DFT results

Calculations on a lanthanum dopant on a hafnium site next to a lanthanum dopant on a hafnium site in hafnon (hafnium silicate) (charge -1, spin 1/2, about C2h symmetry, nucleus: O with 1 Si at 1.60 Å, 1 Hf at 2.09 Å and 1 La at 2.50 Å, 2.47 Å from the atom with the most spin, mean of 2 alike) with DD-PBE0 on HSE06 geometries yield a ¹⁷O isotropic hyperfine coupling constant of -9.02 MHz, an axial component of the ¹⁷O hyperfine tensor, (A∥ − A<sub>iso</sub>)/2 of -19.1 MHz and a spin density integrated over the atom's Voronoi cell of 0.109 electrons.
With DD-PBE0 on HSE06 geometries, we obtain for an iridium dopant on a zirconium site in baddeleyite (zirconia) (charge +1, spin 1, about C1 symmetry, nucleus: O with 1 Ir at 1.98 Å and 2 Zr at 2.20 to 2.22 Å, 1.98 Å from the atom with the most spin) (remark: the ground state is unsure) a ¹⁷O isotropic hyperfine coupling constant of -4.63 MHz, an axial component of the ¹⁷O hyperfine tensor, (A∥ − A<sub>iso</sub>)/2 of -9.53 MHz, a ¹⁷O quadrupolar coupling constant C<sub>Q</sub> of -6.57 MHz and a spin density integrated over the atom's Voronoi cell of 0.108 electrons.
With HSE, we obtain for a boron dopant on a silicon site next to a sodium interstitial in alpha-quartz silica (space group P3<sub>2</sub>21, trigonal) (charge -1, spin 1/2, about C1 symmetry, nucleus: O with 2 Si at 1.60 to 1.66 Å, 1.66 Å from the atom with the most spin) (remark: this charge is never the stable one) a ¹⁷O isotropic hyperfine coupling constant of -57.3 MHz, an axial component of the ¹⁷O hyperfine tensor, (A∥ − A<sub>iso</sub>)/2 of -2.53 MHz, a ¹⁷O quadrupolar coupling constant C<sub>Q</sub> of -5.71 MHz, an EFG asymmetry (V<sub>xx</sub> − V<sub>yy</sub>)/V<sub>zz</sub> of 0.20, a spin density integrated over the atom's Voronoi cell of 0.026 electrons and an atomic s spin population ρ<sub>s</sub> (PAW sphere) of 0.006 electrons.
Calculations on a magnesium dopant on a hafnium site next to a tantalum dopant on a hafnium site in hafnium oxide (HfO<sub>2</sub>) (space group Pca2<sub>1</sub>, orthorhombic) (charge -2, spin 1/2, about C1 symmetry, nucleus: O with 2 Hf at 2.04 to 2.11 Å and 1 Ta at 2.13 Å, 2.13 Å from the atom with the most spin) with DD-PBE0 on HSE06 geometries (remark: the electron may be partly the host's own) yield a ¹⁷O isotropic hyperfine coupling constant of -2.34 MHz, an axial component of the ¹⁷O hyperfine tensor, (A∥ − A<sub>iso</sub>)/2 of -3.57 MHz, a ¹⁷O quadrupolar coupling constant C<sub>Q</sub> of 2.32 MHz and a spin density integrated over the atom's Voronoi cell of 0.042 electrons.
Calculations on Ga on Ge's site next to a vacancy of O in rutile GeO2 (space group P42/mnm) (charge 0, spin 1/2, about Cs symmetry, nucleus: O with 3 Ge at 1.86 to 1.91 Å, 1.91 Å from the atom with the most spin) with PBEsol on HSE06 geometries (remark: this charge is never the stable one) yield a ¹⁷O isotropic hyperfine coupling constant of -47.5 MHz, an axial component of the ¹⁷O hyperfine tensor, (A∥ − A<sub>iso</sub>)/2 of -6.94 MHz, a ¹⁷O quadrupolar coupling constant C<sub>Q</sub> of 7.89 MHz and a spin density integrated over the atom's Voronoi cell of 0.048 electrons.
With PBEsol on HSE06 geometries, we obtain for a calcium dopant on a gallium site next to a lithium interstitial in monoclinic gallium oxide (charge +1, spin 1/2, on the Ga site with 6 O at a mean 2.00 Å, about C1 symmetry, nucleus: O with 3 Ga at 1.86 to 1.95 Å, 2.77 Å from the atom with the most spin) a ¹⁷O isotropic hyperfine coupling constant of -5.06 MHz, an axial component of the ¹⁷O hyperfine tensor, (A∥ − A<sub>iso</sub>)/2 of -10.8 MHz, a ¹⁷O quadrupolar coupling constant C<sub>Q</sub> of 5.94 MHz and a spin density integrated over the atom's Voronoi cell of 0.067 electrons.
With PBEsol on HSE06 geometries, we obtain for an iridium interstitial in corundum (alumina) (charge +2, spin 1/2, about Ci symmetry, nucleus: O with 4 Al at 1.88 to 2.08 Å and 1 Ir at 2.22 Å, 2.22 Å from the atom with the most spin, mean of 2 alike) a ¹⁷O isotropic hyperfine coupling constant of -114 MHz, an axial component of the ¹⁷O hyperfine tensor, (A∥ − A<sub>iso</sub>)/2 of -26.0 MHz, a ¹⁷O quadrupolar coupling constant C<sub>Q</sub> of 1.88 MHz and a spin density integrated over the atom's Voronoi cell of 0.162 electrons.
With HSE, we obtain for an aluminum dopant on a zirconium site next to a lanthanum dopant on a zirconium site in HZO (HfZrO<sub>4</sub>) (space group Pc, monoclinic) (polar orthorhombic phase, Hf and Zr in alternate (001) planes, charge -1, spin 1/2, about C1 symmetry, nucleus: O with 1 Al at 1.87 Å, 1 O at 2.09 Å, 1 Hf at 2.12 Å and 1 La at 2.46 Å, 2.09 Å from the atom with the most spin) (remark: this charge is never the stable one) a ¹⁷O isotropic hyperfine coupling constant of -73.8 MHz, an axial component of the ¹⁷O hyperfine tensor, (A∥ − A<sub>iso</sub>)/2 of -72.4 MHz, a ¹⁷O quadrupolar coupling constant C<sub>Q</sub> of -6.82 MHz, an EFG asymmetry (V<sub>xx</sub> − V<sub>yy</sub>)/V<sub>zz</sub> of 0.79, a spin density integrated over the atom's Voronoi cell of 0.443 electrons and an atomic s spin population ρ<sub>s</sub> (PAW sphere) of 0.012 electrons.
Calculations on Na on Mg's site next to a vacancy of Mg in MgO (space group Fm-3m) (charge +1, spin 2, about C2v symmetry, nucleus: O with 6 Mg at 2.07 to 2.14 Å, 5.01 Å from the atom with the most spin, mean of 4 alike) with r2SCAN on HSE06 geometries (remark: in a test radical the isotropic part was over 25% off the all-electron value) yield a ¹⁷O isotropic hyperfine coupling constant of -1.03 MHz and an axial component of the ¹⁷O hyperfine tensor, (A∥ − A<sub>iso</sub>)/2 of -1.60 MHz.
Calculations on a hafnium dopant on an indium site next to an oxygen self-interstitial in bixbyite indium oxide (charge 0, spin 1/2, on the In site with 6 O at a mean 2.19 Å, about C1 symmetry, nucleus: O with 3 In at 2.11 to 2.23 Å and 1 Hf at 2.16 Å, 2.49 Å from the atom with the most spin) with r2SCAN on HSE06 geometries (remark: this charge is never the stable one; in a test radical the isotropic part was over 25% off the all-electron value) yield a ¹⁷O isotropic hyperfine coupling constant of -8.14 MHz and an axial component of the ¹⁷O hyperfine tensor, (A∥ − A<sub>iso</sub>)/2 of -5.00 MHz.
With DD-PBE0 on HSE06 geometries, we obtain for a cobalt dopant on a lanthanum site in A-type lanthanum oxide (charge +3, spin 5/2, about Cs symmetry, nucleus: O with 1 Co at 1.83 Å and 3 La at 2.40 to 2.44 Å, 1.83 Å from the atom with the most spin) (remark: a lower, rearranged state exists) a ¹⁷O isotropic hyperfine coupling constant of -13.3 MHz, an axial component of the ¹⁷O hyperfine tensor, (A∥ − A<sub>iso</sub>)/2 of -4.92 MHz, a ¹⁷O quadrupolar coupling constant C<sub>Q</sub> of -3.50 MHz and a spin density integrated over the atom's Voronoi cell of 0.340 electrons.
With PBEsol on HSE06 geometries, we obtain for a cobalt dopant on a titanium site in anatase titanium dioxide (charge +1, spin 1, about Cs symmetry, nucleus: O with 1 Co at 1.90 Å and 2 Ti at 1.92 to 1.98 Å, 1.9 Å from the atom with the most spin, mean of 2 alike) (remark: a lower, rearranged state exists; another electronic state than HSE06's) a ¹⁷O isotropic hyperfine coupling constant of -1.03 MHz, an axial component of the ¹⁷O hyperfine tensor, (A∥ − A<sub>iso</sub>)/2 of 0.99 MHz, a ¹⁷O quadrupolar coupling constant C<sub>Q</sub> of -5.58 MHz and a spin density integrated over the atom's Voronoi cell of -0.017 electrons.
With HSE, we obtain for a germanium dopant on an yttrium site next to a hafnium dopant on an yttrium site in cubic yttrium oxide (space group Ia-3, cubic) (charge -1, spin 1/2, on the Y site with 6 O at a mean 2.28 Å and the Y site with 6 O at a mean 2.28 Å, about C1 symmetry, nucleus: O with 1 Hf at 2.05 Å and 2 Y at 2.26 to 2.27 Å, 3.18 Å from the atom with the most spin) a ¹⁷O isotropic hyperfine coupling constant of -11.7 MHz, an axial component of the ¹⁷O hyperfine tensor, (A∥ − A<sub>iso</sub>)/2 of -2.56 MHz, a spin density integrated over the atom's Voronoi cell of 0.025 electrons, an atomic s spin population ρ<sub>s</sub> (PAW sphere) of 0.001 electrons and a net p-electron spin within the atom's projector augmented-wave sphere of 0.012 electrons.